Computed values

Crystal  System  Theory  Remark  Reverse barrier (from the adsorbed products) [eV]
otherwise H-covered Si(001)-2×1 with unrebonded SB steps  reaction SiH3* + H* → SiH2* + H2(g) (elimination from an adsorbed fragment; the group's H leaves with the other site's H) at two neighbouring atoms of a step's edge (Si-SiH3 and Si-H), 4.73 nm² cell  r2SCAN+rVV10  not checked against measurements; other bonds change too; the path's product lies well above the lowest  0.39